| crystal | space group | system | theory | remark | surface energy [J/m2] |
|---|---|---|---|---|---|
| Zn2SnO4 | P4122, no. 91 | (110) surface | DFT (r2SCAN) | - | 1.21 |
| SnGe3 | P-4m2, no. 115 | (001) surface | DFT (r2SCAN) | - | 0.92 |
| wurtzite-stannite Cu2MgSiSe4 | - | (010) surface | DFT (r2SCAN) | - | 0.21 |
| Ag2HgSiS4 | Pmn21, no. 31 | (010) surface | r2SCAN+rVV10 | - | 0.34 |
| SrPbO2 | P21/c | (001) surface | DFT (r2SCAN) | - | 0.44 |
| kesterite Ag2ZnGeS4 | - | (121) surface | DFT (r2SCAN) | - | 0.49 |
| Ti3N | R-3c | (01-12) surface | DFT (r2SCAN) | - | 2.32 |
| Y2Ni2Al | Immm, no. 71 | (112) surface, no spin | DFT (r2SCAN) | - | 1.33 |
| NbMn | Pm-3m, no. 221 | (100) surface, no spin | DFT (r2SCAN) | - | 3.54 |
| LiNbO3-type MnTiO3 | - | (10-14) surface | r2SCAN+U | - | 1.28 |
| CsInS2 | C2/c, no. 15 | (11-1) surface | DFT (r2SCAN) | - | 0.36 |
| CaAl2As2O7 | R32 | (11-20) surface | DFT (r2SCAN) | - | 0.82 |
| CoRu3 | P63/mmc, no. 194 | (10-10) surface, no spin | DFT (LDA) | - | 3.48 |
| GaTi3N4 | Pm-3m, no. 221 | (110) surface | DFT (r2SCAN) | - | 0.97 |
| Sr2La2Cr3SbO12 | C2/m, no. 12 | (31-1) surface | DFT (r2SCAN) | - | 1.49 |
| Rb3Se2S | P-62m, no. 189 | (21-30) surface | r2SCAN+rVV10 | may be polar | 0.34 |
| CdSiAsP | I212121, no. 24 | (013) surface | DFT (r2SCAN) | - | 0.76 |
| SnGe2O6 | P42/mnm, no. 136 | (201) surface | DFT (r2SCAN) | - | 1.07 |
| Ti4TaC4 | C2/m, no. 12 | (201) surface | DFT (r2SCAN) | - | 2.41 |
| RbAu3Sn4 | P4/mmm, no. 123 | (112) surface | DFT (r2SCAN) | - | 0.39 |
| Pd3C | R-3c | (10-10) surface | DFT (r2SCAN) | - | 1.55 |
| ThCr2Si2-type ScCo2Si2 | - | (001) surface, no spin | DFT (r2SCAN) | - | 1.87 |
| K3GaO3 | C2/m, no. 12 | (110) surface | DFT (r2SCAN) | - | 0.48 |
| LuFe4B | P6/mmm, no. 191 | (0001) surface | DFT (r2SCAN) | - | 2.49 |
| Fe5B6 | Cmmm, no. 65 | (111) surface | DFT (r2SCAN) | - | 1.88 |
| CrB-type ZrAl | Cmcm, no. 63 | (041) surface | r2SCAN+rVV10 | - | 2.13 |
| SmCuIn2 | Cmcm, no. 63 | (021) surface | DFT (r2SCAN) | - | 0.90 |
| Ba3SrMg2Te2O12 | R3m, no. 160 | (11-20) surface | DFT (r2SCAN) | - | 1.27 |
| LuMn4Al8 | I4/mmm | (001) surface | DFT (r2SCAN) | - | 1.76 |
| TiV3 | Fm-3m, no. 225 | (210) surface | DFT (r2SCAN) | - | 2.25 |
| In3SbSe6 | P-1, no. 2 | (012) surface | r2SCAN+rVV10 | - | 0.28 |
| K2SnTe2 | Cmc21 | (110) surface | r2SCAN+rVV10 | perhaps lowered by a distortion | 0.32 |